Calculated properties

With MS0, we obtain for the Sc-Hf-Pd-Pt compound Sc2Hf2PdPt11 [I4/mmm] (remark: doubtful: it includes the strain energy of another functional's geometry) an enthalpy of mixing ΔH_mix from the P4/mmm end members ScHfPt6 and ScHfPd6 of -4.436 meV per atom.